{"formula": "BiZr", "sg": "P2₁3, #198", "case": "neutral Zr self-interstitial (Zrᵢ), 32-atom host supercell", "xc": "DFT-HSE06", "electronic density of states near the Fermi level (within about 0.4 eV) [states/eV per atom]": 0.447}
{"formula": "GaFeRuMn", "sg": "R3m, #160", "case": "Zn-for-Ga substitution (Zn_Ga), site fraction 1/8", "xc": "DFT-r2SCAN", "remark": "doubtful", "ΔE_sub [eV]": 0.72}
{"formula": "Co₄La₂Ba₂O₁₁", "sg": "Pmmm, #47", "case": "neutral Co vacancy defect (Vac_Co) (6-fold site), 38-atom host supercell", "xc": "DFT-HSE06", "electronic density of states near the Fermi level (within about 0.4 eV) [states/eV per atom]": 0.077, "spin polarization ratio near the Fermi energy [%]": 99.86, "cell spin magnetic moment [μB]": 15, "maximum atom-resolved spin moment [μB]": 2.582}
{"formula": "CoIr₃", "sg": "Imm2, #44", "case": "Mn-for-Co substitution (Mn_Co), site fraction 1/9", "xc": "DFT-r2SCAN", "remark": "doubtful: it includes the strain energy of another functional's geometry", "ΔE_sub [eV]": -0.48}
{"formula": "Zn₃Cu₂Ta", "sg": "P4/mmm, #123", "xc": "DFT-HSE06", "computed energy gap [eV]": 0.00}
{"formula": "Ti₂ZnMnO₆", "sg": "R3, #146", "case": "Al-for-Zn substitution (Al_Zn), site fraction 1/4", "xc": "optPBE-vdW", "remark": "doubtful: it includes the strain energy of another functional's geometry", "ΔE_sub [eV]": -2.35}
{"formula": "Al₃GaN₂P₂(112̄0) surface", "sg": "P3m1, #156", "case": "7.0 Å thick film", "xc": "GAM", "electron affinity (EA) [eV]": 3.66}
{"formula": "Al₂Ni₂Co", "sg": "I4/mmm, #139", "xc": "DFT-PBEsol", "remark": "without LO-TO splitting", "highest-frequency Γ mode without LO–TO splitting [cm^-1]": 372}
{"formula": "InRh₂P", "sg": "Pmmn, #59", "xc": "DFT-PBEsol", "B0 [GPa]": 163}
{"formula": "α-spodumene (AlLiSi₂O₆)", "case": "(001) surface, 7.4 Å thick film", "xc": "DFT-HSE06", "computed lowest direct band-gap energy E_dir [eV]": 4.877}
{"formula": "Pt₃Al₃Ti₂", "sg": "Pmmn, #59", "xc": "BEEF-vdW", "electronic density of states near the Fermi level (within about 0.4 eV) [states/eV per atom]": 0.698}
{"formula": "Pt3B", "sg": "P6322", "case": "Se substituting for B, 1 in 6", "xc": "DFT-HSE06", "electronic density of states near the Fermi level (within about 0.4 eV) [states/eV per atom]": 0.340}
{"formula": "BeGeN₂", "case": "film, in (110) orientation,, film thickness ~7 Å, plane indexed on the ordered lattice", "xc": "DFT-r2SCAN", "computed energy gap [eV]": 2.15}
{"formula": "Al₂AuPtCa", "sg": "P4/nmm, #129", "case": "neutral Ca vacancy defect (Vac_Ca), 30-atom supercell, referenced to the pure elements", "xc": "DFT-HSE06", "remark": "doubtful: it includes the strain energy of another functional's geometry", "formation energy E_f [eV]": 3.17}
{"formula": "NbTaScLuO₈", "sg": "P2, #3", "xc": "SevenNet-0 (machine-learned potential)", "volume per atom [Å³/atom]": 12.4}
{"formula": "Cd₃Pb₃S₅Se", "sg": "P1, #1", "case": "neutral Se self-interstitial (Seᵢ), 24-atom host supercell", "xc": "DFT-HSE06", "computed widest gap in the density of states around EF [eV]": 1.612, "computed E_gap (HOMO-LUMO) [eV]": 1.612}